DFT results

formula & symmetry & case & theory & remark & result \\
\hline
Ti$_3$Rh$_2$In$_3$ & P$\bar{6}$2m & Ta replacing Ti, substituted fraction x = 1/9 & r2SCAN+D3(BJ) & - & D(E) averaged from about 0.4 eV below to about 0.4 eV above E$_F$ 0.593 states/eV per atom \\
Ta$_3$TiMo$_2$Pt$_2$ & I4mm & - & r2SCAN+SOC & - & D(E) averaged from about 0.4 eV below to about 0.4 eV above E$_F$ 0.715 states/eV per atom \\
MgZr$_2$ScRu$_2$ & I4mm & - & DFT-PBEsol & - & D(E) averaged from about 0.4 eV below to about 0.4 eV above E$_F$ 0.667 states/eV per atom; MgSc$_3$Ru$_2$–MgZr$_3$Ru$_2$ mixing energy (P4/mmm endmembers as reference) -2.692 meV atom⁻¹ \\
Ti3TaGa2C2 & P3m1 & - & vdW-DF3-opt2 & - & D(E) averaged from about 0.4 eV below to about 0.4 eV above E$_F$ 0.367 states/eV per atom \\
Cr6InSi & Pm-3 & neutral In vacancy, 32-atom cell & DFT (LDA) & - & D(E) averaged from about 0.4 eV below to about 0.4 eV above E$_F$ 0.811 states/eV per atom \\
Sc$_4$AsTe$_2$Se$_2$ & C2/m & - & HISS & - & D(E) averaged from about 0.4 eV below to about 0.4 eV above E$_F$ 0.286 states/eV per atom; Sc$_4$AsSe$_4$–Sc$_4$AsTe$_4$ mixing energy (I4/m endmembers as reference) 24.80 meV atom⁻¹ \\
Ta$_3$NbMoS$_{10}$ & R3m & - & HSE12 & - & D(E) averaged from about 0.4 eV below to about 0.4 eV above E$_F$ 0.419 states/eV per atom \\
SrIrIn4 & Pmma & Pb substituting for In (next to 2 Ir), 1 in 16 & optB88-vdW & - & D(E) averaged from about 0.4 eV below to about 0.4 eV above E$_F$ 0.273 states/eV per atom \\
MgRh$_4$ZnGa$_2$ & P4/mmm & neutral Rh-on-Zn antisite, supercell of 32 atoms & rev-vdW-DF2 & - & D(E) averaged from about 0.4 eV below to about 0.4 eV above E$_F$ 0.446 states/eV per atom \\
PtPdCu$_6$ & P4/mmm & neutral Pd-on-Pt antisite, supercell of 32 atoms & HISS & - & D(E) averaged from about 0.4 eV below to about 0.4 eV above E$_F$ 0.217 states/eV per atom \\
FeGa$_4$Al & I4/mcm & In replacing Al, substituted fraction x = 1/4 & DFT-HSE06 & - & D(E) averaged from about 0.4 eV below to about 0.4 eV above E$_F$ 0.308 states/eV per atom \\
Pd4GeSi3 & Pm & Sn substituting for Si (site 3 of 3), 1 in 12 & DFT-r2SCAN & - & D(E) averaged from about 0.4 eV below to about 0.4 eV above E$_F$ 0.264 states/eV per atom \\
ScIn$_2$S$_4$ & Imma & Al replacing In (4-fold site), substituted fraction x = 1/8 & DFT-r2SCAN & - & D(E) averaged from about 0.4 eV below to about 0.4 eV above E$_F$ 0.310 states/eV per atom \\
ZrMnCu$_4$ & F$\bar{4}$3m & - & DFT-HSE06 & - & D(E) averaged from about 0.4 eV below to about 0.4 eV above E$_F$ 0.435 states/eV per atom; spin polarization P close to the Fermi level -23.22 %; largest local magnetic moment (spin contribution) 4.432 μ_B \\
TaWS$_2$Se$_2$ & R3m & - & DFT-r2SCAN & - & D(E) averaged from about 0.4 eV below to about 0.4 eV above E$_F$ 0.349 states/eV per atom \\
YPd$_9$In$_2$ & P4/mmm & Ag replacing Pd (site 4 of 4), substituted fraction x = 1/18 & DFT-HSE06 & - & D(E) averaged from about 0.4 eV below to about 0.4 eV above E$_F$ 0.340 states/eV per atom \\
Al & I4/mmm & Ir at a substitutional site, with 1.56% iridium & DFT-PBEsol & - & D(E) averaged from about 0.4 eV below to about 0.4 eV above E$_F$ 0.381 states/eV per atom \\
NbAl$_5$ & C2/c & W replacing Nb, substituted fraction x = 1/6 & DFT-r2SCAN & doubtful: the average over energy may be far from the value at the Fermi level itself, and can even change the other way & D(E) averaged from about 0.4 eV below to about 0.4 eV above E$_F$ 0.239 states/eV per atom \\
Y$_3$Sn$_7$ & Cmmm & - & DFT-r2SCAN & - & D(E) averaged from about 0.4 eV below to about 0.4 eV above E$_F$ 0.377 states/eV per atom \\
ScNiPt$_3$Au & R3m & - & DFT-PBEsol & - & D(E) averaged from about 0.4 eV below to about 0.4 eV above E$_F$ 0.713 states/eV per atom; modulus of rigidity (Hill average) 84.23 GPa; VRH Young's modulus 222.5 GPa; highest Γ-point phonon frequency of the simulation cell 330.2 cm⁻¹; VRH Poisson's ratio 0.321; speed of sound (longitudinal, polycrystalline) 4.516 km/s \\
CuFe$_2$S$_3$ & Pnma & - & MS1 & doubtful: the run may have ended in a false, metastable or unconverged electronic or spin state & D(E) averaged from about 0.4 eV below to about 0.4 eV above E$_F$ 0.638 states/eV per atom \\
Ni5SiAs & P4/mmm & - & DFT-r2SCAN & - & D(E) averaged from about 0.4 eV below to about 0.4 eV above E$_F$ 0.521 states/eV per atom \\
Nb$_5$Ge$_3$ & Fmmm & Be replacing Ge (10-fold site), substituted fraction x = 1/12 & DFT-r2SCAN & - & D(E) averaged from about 0.4 eV below to about 0.4 eV above E$_F$ 0.355 states/eV per atom \\
KSr$_2$Nb$_3$O$_9$ & P$\bar{3}$m1 & Ca replacing Sr, substituted fraction x = 1/4 & DFT-r2SCAN & - & D(E) averaged from about 0.4 eV below to about 0.4 eV above E$_F$ 0.215 states/eV per atom \\